{"compound": "PrIr₂Si₂ (105) surface", "space_group": "I4/mmm", "method": "r2SCAN meta-GGA", "work function [eV]": 3.81}
{"compound": "fluorite-type PtAl₂ (110) surface", "method": "r2SCAN meta-GGA", "work function [eV]": 4.58}
{"compound": "LaPt₂Si₂ (103) surface", "space_group": "I4/mmm", "method": "r2SCAN meta-GGA", "work function [eV]": 3.75}
{"compound": "Mn5Si3-type Zr₅Si₃ (11-22) surface", "space_group": "P6₃/mcm", "method": "r2SCAN meta-GGA", "work function [eV]": 3.64}
{"compound": "Rb₂Zn₂As₂Br (103) surface", "space_group": "I4/mmm", "method": "r2SCAN meta-GGA", "work function [eV]": 2.25}
{"compound": "MnBeB₃ (11-1) surface", "space_group": "P2₁/m", "system": "without spin polarization", "method": "r2SCAN meta-GGA", "work function [eV]": 5.19}
{"compound": "Zr2BS", "space_group": "R-3m", "system": "(0001) surface", "method": "r2SCAN meta-GGA", "work function [eV]": 4.82}
{"compound": "Sr₂Pd₉Sb₃ (10-1) surface", "space_group": "C2/c", "method": "r2SCAN meta-GGA", "work function [eV]": 3.47}
{"compound": "C15 PrOs₂ (111) surface", "method": "r2SCAN meta-GGA", "work function [eV]": 2.45}
{"compound": "CsPrCuTe₃ (130) surface", "space_group": "Cmcm", "method": "r2SCAN+rVV10", "work function [eV]": 4.76}
{"compound": "ScMnRh₂ (212) surface", "space_group": "P4/mmm", "method": "r2SCAN meta-GGA", "work function [eV]": 3.79}
{"compound": "Fe₃Cu₃Zn₂ (110) surface", "space_group": "P4/mmm", "method": "r2SCAN meta-GGA", "work function [eV]": 4.74}